Computed values

Crystal & Symmetry & System & Method & Nearest-neighbor distance averaged over all atoms [angstrom] & Film thickness measured between the outermost atomic centers [angstrom] & min. internuclear distance [angstrom] \\
\hline
In6P5As & C2 & (100) surface, 12.5 Å film & HSE06 & 2.540 & 10.94 & 2.516 \\